Crystal; Case; Functional; Remark; Energy released per atom when isolated adatoms aggregate into the cluster (positive if exothermic) [eV]; Formation energy per metal atom (reference: bulk metal) [eV]; per-atom atomisation energy of the adsorbed cluster into gas-phase atoms, leaving the clean slab [eV]
Rh_n cluster (n = 3) on Si(100)-(2×1) precovered with one OH + H pair per dimer, all OH on a single side of the dimer row; putative ground state, reactive adsorption included; PBEsol; "the same calculation in r2SCAN+rVV10 missed its lab check; may include a change of the surface itself; an atom lies within the surface; it reacts with the surface, and a lower structure may well be missing"; 0.62; -0.07; 6.75